{"compound": "clean Ru(0001)", "system": "reaction [C6H6N]* + Ru(cymene)(chd) → [C6H6N]Ru(cymene)* + chd (Ru(cymene)(chd) = (1,3-cyclohexadiene)(p-cymene)ruthenium) at a full inhibitor layer of aniline (bound by aniline → C6H6N* + ½ H2; 1.9 per nm²), less one molecule per cell,, 1.57 nm² cell", "method": "rev-vdW-DF2//r²SCAN+rVV10", "remark": "not checked against measurements", "reaction energy before product desorption, relative to the separated reactants [eV]": -1.33}
{"compound": "reaction (MeCp)* → cyclo[C(CH2)CHCHCHCH]* + H* on Si-terminated PtSi(011) (axes b < a < c)", "method": "rev-vdW-DF2", "remark": "not checked against measurements", "surface reaction energy ΔE, each adsorbate in its own cell [eV]": -0.71}
{"compound": "reaction Rh(EtCp)* + H* → Rh* + EtCpH* on Rh(111)", "system": "EtCpH: 1-ethylcyclopentadiene", "method": "RPBE//rev-vdW-DF2", "remark": "this method puts whole depositions too far uphill", "surface reaction energy ΔE, each adsorbate in its own cell [eV]": 1.41}
{"compound": "the reaction CH3NH2* → CH3* + NH2* on Al/Co-terminated CoAl(110)", "method": "RPBE//rev-vdW-DF2", "remark": "not checked against measurements", "surface reaction energy ΔE, each adsorbate in its own cell [eV]": -0.11}
{"compound": "dissociation of adsorbed SiHCl3 into adsorbed SiCl3 and H on Mo(111)", "method": "RPBE//rev-vdW-DF2", "remark": "not checked against measurements", "surface reaction energy ΔE, each adsorbate in its own cell [eV]": -2.29}
{"compound": "(0001) surface of rhenium carrying 1.0 F per nm² on the terrace", "system": "etch step *ReF5 + *F → ReF6(g) (the Re is an adatom, and takes F from the terrace), 1.05 nm² cell", "method": "r²SCAN+rVV10", "remark": "not checked against measurements", "energy of reaction to the adsorbed products, desorption energy not included [eV]": 1.11}
{"compound": "the reaction SiHI3* → SiI3* + H* on Si-terminated CoSi2(111)", "method": "rev-vdW-DF2", "remark": "not checked against measurements", "surface reaction energy ΔE, each adsorbate in its own cell [eV]": -1.19}
{"compound": "H2(a) → 2 H(a), NiSi(111), Ni/Si termination", "method": "RPBE//rev-vdW-DF2", "remark": "not checked against measurements", "surface reaction energy ΔE, each adsorbate in its own cell [eV]": -1.08}
{"compound": "amorphous SiO2 with 4.1 OH/nm²", "system": "reaction O-H* + HfCpCl3 → O-HfCl3* + CpH (HfCpCl3 = trichloro(cyclopentadienyl)hafnium) at a full inhibitor layer of bis(dimethylamino)dimethylsilane (bound by SiMe2(NMe2)2 + H* → SiC4H12N* + C2H7N; 2.1 per nm²), 1.45 nm² cell", "method": "rev-vdW-DF2//r²SCAN+rVV10", "remark": "not checked against measurements; one patch of a glass that a learned potential made; the slab has a lower form", "reaction energy before product desorption, relative to the separated reactants [eV]": 0.39}
{"compound": "BH* dissociation to B* and H* on the W(110) surface", "method": "rev-vdW-DF2", "remark": "not checked against measurements", "surface reaction energy ΔE, each adsorbate in its own cell [eV]": 0.01}
{"compound": "reaction Ru(cyclo[C(CHCH3)CHCHCHCH])(EtCp)* → Ru(EtCp)* + cyclo[C(CHCH3)CHCHCHCH]* on Al-terminated RuAl(100)", "method": "optB88-vdW//rev-vdW-DF2", "remark": "this method puts whole depositions too far uphill; a bond is so stretched that an adsorbate may be little more than its pieces", "surface reaction energy ΔE, each adsorbate in its own cell [eV]": -1.26}
{"compound": "Ir(C2H4)2(ads) → Ir(C2H4)(ads) + C2H4(ads) on Ir(211)", "method": "RPBE//rev-vdW-DF2", "remark": "this method puts whole depositions too far uphill", "surface reaction energy ΔE, each adsorbate in its own cell [eV]": -0.96}